DFT results

- ordered CBr₀.₅I₀.₅ (#15): r2SCAN+D3(BJ) ΔE_f 0.14 eV atom⁻¹
- ordered Nb₁.₅Ta₁.₅HfC₄ (#10): DFT-HSE06 (remark: doubtful: it includes the strain energy of another functional's geometry) ΔE_f -0.82 eV atom⁻¹
- wolframite-type TaGaO₄: MACE-MPA-0+D3(BJ) (machine-learned potential) ΔE_f -2.65 eV atom⁻¹
- BaSn2O3 (C2/c): mBEEF (remark: doubtful: it includes the strain energy of another functional's geometry) ΔE_f -2.01 eV atom⁻¹
- TiAu6Zn (P4/mmm): DFT-PBEsol ΔE_f -0.15 eV atom⁻¹
- TaNbO5 (Pm): DFT-PBEsol ΔE_f -2.78 eV atom⁻¹
- ordered Mg₀.₂₅Cd₀.₂₅Hg₀.₅Se (#156), P3m1 order with 10% unlike pairs: DFT-r2SCAN ΔE_f -0.67 eV atom⁻¹
- YbH₄N₂ (#141): DFT-PBEsol ΔE_f -0.75 eV atom⁻¹
- NbWMoSe6 (Cm): HSE06+D3(BJ) ΔE_f -0.78 eV atom⁻¹
- CuRh₂Hf (#123): DFT-PBEsol ΔE_f -0.68 eV atom⁻¹
- GaMn₂Ta (#225): DFT-r2SCAN ΔE_f -0.16 eV atom⁻¹
- CsRb2RhO4 (I-4m2): SevenNet-0 (machine-learned potential) ΔE_f -1.13 eV atom⁻¹
- SnNi₅S₂ (#139): MACE-MPA-0 (machine-learned potential) (remark: doubtful: it includes the strain energy of another functional's geometry) ΔE_f -0.32 eV atom⁻¹
- BaSrO2 (P-3m1): DFT (LDA) (remark: doubtful: it includes the strain energy of another functional's geometry) ΔE_f -2.90 eV atom⁻¹
- TaAl₂C₂ (#71): r2SCAN-L ΔE_f 0.02 eV atom⁻¹
- Nb₂Ta₆Sc (#164): PET-OMat-S (machine-learned potential) ΔE_f 0.08 eV atom⁻¹
- Ti4Pd3Au (Pm): MACE-MPA-0 (machine-learned potential) ΔE_f -0.48 eV atom⁻¹
- ordered Cs₀.₅Rb₀.₅HCl₂ (#97): BEEF-vdW (remark: doubtful: it includes the strain energy of another functional's geometry) ΔE_f -1.36 eV atom⁻¹
- Cd₂HgSSe₂ (#44): PET-OMat-S (machine-learned potential) ΔE_f -0.47 eV atom⁻¹
- C₆H₈Ga₂O₄ (#2): TM (remark: doubtful: it includes the strain energy of another functional's geometry) ΔE_f -0.56 eV atom⁻¹
- Cu₂GaLaCa₂Se₆ (#6): DFT-r2SCAN ΔE_f -1.32 eV atom⁻¹
- CsMgF3 (Pm-3m): DFT-PBEsol ΔE_f -3.21 eV atom⁻¹
- Cu₄IrW (#216): rSCAN (remark: doubtful: it includes the strain energy of another functional's geometry) ΔE_f 0.15 eV atom⁻¹
- InWTiC (#186): DFT-HSE06 ΔE_f -0.40 eV atom⁻¹